Simulation summary

formula	method	remark	E_TS − E_sheet − E_gas for permeation [eV]
one HCl molecule on free-standing monolayer h-BN, 13-atom hole (three rings about one B), 9 rim atoms each with one H	HSE06-D3(BJ) on r2SCAN+rVV10 geometries	r2SCAN+rVV10 missed its lab check on the few such cases measured; partly strain, at r2SCAN+rVV10's lattice constant; only a gas that has settled in a well meets a barrier	-0.156